## C33H33Fe3MoO3P3 (No. 146)
r²SCAN+rVV10 results
me*: 3.80 m₀

## BaMn2Bi2 (I4/mmm)
r²SCAN+rVV10 results
number of 5p electrons per barium atom in filled states: 6.0
Ba 5p-band center vs. VBM (occupied states): -14.36 eV
number of 3d electrons per manganese atom in filled states: 5.5
Mn 3d-band center vs. VBM (occupied states): -3.53 eV
number of 6s electrons per bismuth atom in filled states: 1.8
Bi 6s-band center vs. VBM (occupied states): -10.96 eV

## Sr8Pd2Ga (Cm)
r2SCAN results
closest Sr–Pd contact distance: 3.07 angstrom
closest Sr–Ga contact distance: 3.28 angstrom

## RbFeCl3·2H2O (No. 54)
r²SCAN+U results
electric field gradient Vzz at O: -14.2 ×10²¹ V/m²
η of the EFG at O: 0.69
magnitude of CQ(O): 8.77 MHz
max. NQR freq. (O): 2.44 MHz

## TlAg2PtBr8 (No. 2)
r²SCAN+rVV10 results
closest Pt–Br contact distance: 2.49 angstrom
closest Ag–Br contact distance: 2.62 angstrom
closest Tl–Br contact distance: 2.88 angstrom

## NaTl2AgI4 (No. 10)
r²SCAN+rVV10 shifted to the HSE06 gap results
n∞: 2.33
high-frequency dielectric constant: 5.41
real part of the complex refractive index at 589 nm: 2.49
Δn(λ → ∞): 0.112
Δn at 589 nm: 0.155
Abbe number Vd: 10

## TiAuIn (No. 194)
r2SCAN results
number of 5p electrons per indium atom in filled states: 2.5
occupied In 5p band centre relative to EF: -3.93 eV

## C14H14MnN10 (No. 2)
r²SCAN+rVV10 results
me*: 13.00 m₀

## fergusonite LaNbO4 (C2/c)
r2SCAN results
G: 39.1 GPa
modulus of elasticity: 104 GPa
Poisson's ratio: 0.33
crystallographic density Dx: 5.85 g/cm3
bulk modulus: 86.4 GPa
universal elastic anisotropy index: 3.3
observed: density = 5.906 g/cm³ (monoclinic, powder, X-ray density, XRD unit cell), bulk modulus = 111 GPa

## KPuGeO5 (No. 15)
r2SCAN results
me*: 18.00 m₀

## C11H9Cl2N3O (P-1)
r²SCAN+rVV10 results
mean atomic volume: 10.1 A^3/atom

## RbVSe2 (No. 70)
r²SCAN+rVV10 results
Pugh's ratio B/G: 2.14
speed of longitudinal sound waves: 2.74 km s⁻¹
transverse acoustic velocity: 1.47 km s⁻¹
mean sound velocity vm: 1.64 km s⁻¹
TD: 157 K
glass limit of κ_lat: 0.33 W/mK